DFT results

crystal; space group; method; remark; atomic volume [Å³/atom]
Au2CdSiSe4; Pmn21; r2SCAN; -; 25.8
Ti2GaSi2; C2/m, #12; PBEsol; -; 14.8
In3Ga2P4Sb; Cm, #8; SevenNet-l3i5+D3(BJ) (machine-learned potential); -; 25.1
Nb6NiCu; I4/mmm, #139; SevenNet-l3i5 (machine-learned potential); doubtful: it relaxed to a cell whose proportions differ from the given one's by over 8%; 16.8
LaY2Ga3N6; C2, #5; PET-OMAD-S (machine-learned potential); -; 14.1
InAlSe2; C2/c; r2SCAN; -; 27.4
Ti2Ni2Al; P4/mbm, #127; r2SCAN; -; 13.8
Mg2TeS; Cmmm, #65; PET-MAD-S 1.6+D3(BJ) (machine-learned potential); -; 28.5
ScMoO2; R-3m; PBEsol; -; 12.4
LaY5C3Se3; Cm; PET-OMat-S (machine-learned potential); -; 21.0
In5AlN3As3; P31m; PBEsol; -; 20.1
Fe7InC2; Fm-3m; HSE06; -; 12.0
lithium indium ditelluride (LiInTe2); Pnnm, #58; PET-OMAD-S (machine-learned potential); -; 26.7
Y2ScN3; Immm, #71; MACE-MPA-0 (machine-learned potential); -; 13.7
SrS3; Aea2; MS1; -; 26.2
CaAg2Ga; R-3m, #166; r2SCAN+D3(BJ); -; 20.7
Zr4Ir4SiGe3; Pm, #6; r2SCAN+rVV10; -; 16.5
Sc6Fe3Zn3BC2; C2/m, #12; SevenNet-l3i5 (machine-learned potential); -; 15.7
YSc2ZrSb2; I4mm, #107; PBEsol; -; 23.2
Cd2Zn3S5; Cm; r2SCAN; -; 21.8
BaAu2GaAl; P4/nmm, #129; PBEsol; -; 22.1
Ta2CrS6; C2/m, #12; r2SCAN+D3(BJ); -; 19.7
Cu2SiSe3; Cmc21; PBEsol; -; 20.4
AsSe2; C2/m, #12; PET-MAD-S 1.6+D3(BJ) (machine-learned potential); -; 25.6